{"formula": "monoclinic ZrO2", "sg": "P21/c", "case": "(010) surface, 7.9 Å film", "xc": "rigid-ion Morse (force field)", "surface formation energy [J/m²]": 3.82, "measured": "ZrO2 (monoclinic, P21/c): mean surface energy 1.9 J/m² (surface enthalpy, derived from calorimetric data)"}
{"formula": "TiNiGe2 (010)", "sg": "Pmn21", "case": "11.8 Å film", "xc": "r2SCAN", "surface formation energy [J/m²]": 1.16}